First-principles data

With SevenNet-0 (machine-learned potential), we obtain for LiMnO2 (lithium manganese(III) oxide) in P2/c, monoclinic (+4.5% shear strain between [001] and [010]) an energy relative to the unstrained cell of 3.148 meV/atom and a shear stress of 2.312 GPa. Calculations on CuInSSe in I212121 (-4.5% biaxial strain in the (001) plane, other dimensions held) with LDA yield an energy relative to the unstrained cell of 50.91 meV/atom and a mean in-plane stress, positive in tension of -9.062 GPa. Calculations on ordered PtNiGe0.5Si1.5 in Pm, monoclinic (-0.8% biaxial strain in the (010) plane) with PET-OMat-S (machine-learned potential) yield an energy relative to the unstrained cell of 0.736 meV/atom and a mean in-plane stress, positive in tension of -1.064 GPa. With PBEsol, we obtain for Al5InN5Sb in P3m1, trigonal (+1% biaxial strain in the (0001) plane) an energy relative to the unstrained cell of 2.388 meV/atom and a mean in-plane stress, positive in tension of 2.843 GPa. Calculations on Mo2W5 in Fmmm, orthorhombic (+2.25% biaxial strain in the (100) plane, other dimensions held) with SevenNet-0 (machine-learned potential) yield an energy relative to the unstrained cell of 29.77 meV/atom and a mean in-plane stress, positive in tension of 12.29 GPa. With PBE+D3(BJ), we obtain for WMoSe4 in P-6m2 (+1.5% biaxial strain in the (0001) plane) an energy relative to the unstrained cell of 5.769 meV/atom and a mean in-plane stress, positive in tension of 3.234 GPa. With LDA, we obtain for ordered GaTe0.25Se0.25S0.5 in P3m1, trigonal (-2% biaxial strain in the (0001) plane) an energy relative to the unstrained cell of 7.269 meV/atom and a mean in-plane stress, positive in tension of -2.558 GPa. Calculations on Sn6Cu5Co in P-3m1, trigonal (+2% uniaxial strain along [1-100]) with PET-OMat-S (machine-learned potential) yield an energy relative to the unstrained cell of 1.389 meV/atom and a uniaxial stress, positive in tension of 1.095 GPa. With PBEsol, we obtain for ordered Sn0.25Si0.75C in P3m1, trigonal (+3% biaxial strain in the (0001) plane) an energy relative to the unstrained cell of 29.82 meV/atom and a mean in-plane stress, positive in tension of 12.88 GPa. Calculations on ordered Mg0.5Zn0.5O in P-4m2, tetragonal (-1.5% biaxial strain in the (001) plane) with optB88-vdW yield an energy relative to the unstrained cell of 1.544 meV/atom and a mean in-plane stress, positive in tension of -1.423 GPa. With PET-OMat-S+D3(BJ) (machine-learned potential), we obtain for VTiO3 in R3c, rhombohedral (-0.8% biaxial strain in the (11-20) plane) an energy relative to the unstrained cell of 1.057 meV/atom and a mean in-plane stress, positive in tension of -2.030 GPa. With GFN1-xTB (tight binding), we obtain for Ga5AlN6 in Cm (+2.4% biaxial strain in the (001) plane) an energy relative to the unstrained cell of 9.391 meV/atom and a mean in-plane stress, positive in tension of 4.667 GPa. With PET-OMat-S (machine-learned potential), we obtain for VP2O7 in P21/c (-2.4% biaxial strain in the (001) plane) an energy relative to the unstrained cell of 4.717 meV/atom and a mean in-plane stress, positive in tension of -2.275 GPa. With PET-MAD-S 1.6 (machine-learned potential), we obtain for HfTi3O8 in C2/m (+2% biaxial strain in the (100) plane) an energy relative to the unstrained cell of 9.008 meV/atom and a mean in-plane stress, positive in tension of 6.589 GPa. Calculations on ordered InP0.2Sb0.8 in R3m, rhombohedral (-0.75% uniaxial strain along [0001]) with PBE yield an energy relative to the unstrained cell of 0.413 meV/atom and a uniaxial stress, positive in tension of -0.505 GPa. Calculations on InKClBr in P4mm, tetragonal (-1% biaxial strain in the (100) plane) with PBE yield an energy relative to the unstrained cell of 0.940 meV/atom and a mean in-plane stress, positive in tension of -0.518 GPa. With PBEsol, we obtain for Y2O3 in R-3c (-0.75% biaxial strain in the (0001) plane) an energy relative to the unstrained cell of 1.538 meV/atom and a mean in-plane stress, positive in tension of -2.300 GPa. With PET-OMAD-S+D3(BJ) (machine-learned potential), we obtain for PbZrBa2O6 in P4/mmm, tetragonal (-1.5% biaxial strain in the (001) plane) an energy relative to the unstrained cell of 6.754 meV/atom and a mean in-plane stress, positive in tension of -5.012 GPa. With PBE, we obtain for GaCsS2-mC16 (+1.2% biaxial strain in the (001) plane) an energy relative to the unstrained cell of 0.279 meV/atom and a mean in-plane stress, positive in tension of 0.238 GPa. With PBEsol, we obtain for CuCo2 in P-3m1, trigonal (-2% biaxial strain in the (0001) plane) (remark: doubtful) an energy relative to the unstrained cell of 13.42 meV/atom. Calculations on GaIn2As3 in P6_3mc, hexagonal (+1% biaxial strain in the (0001) plane, other dimensions held) with LDA yield an energy relative to the unstrained cell of 2.360 meV/atom and a mean in-plane stress, positive in tension of 1.427 GPa. Calculations on GaNbO4 in Cmmm (+0.5% biaxial strain in the (001) plane) with PBE yield an energy relative to the unstrained cell of 0.451 meV/atom and a mean in-plane stress, positive in tension of 1.607 GPa. With PBE, we obtain for a sheet of BiSbS3 (-0.8% biaxial strain in its plane) an energy relative to the unstrained cell of 1.145 meV/atom and a mean in-plane stress, positive in tension of -0.790 N/m. With PET-OMat-S (machine-learned potential), we obtain for a sheet of Ge2WCrTe6 (+1.2% biaxial strain in its plane) an energy relative to the unstrained cell of 2.291 meV/atom and a mean in-plane stress, positive in tension of 0.696 N/m.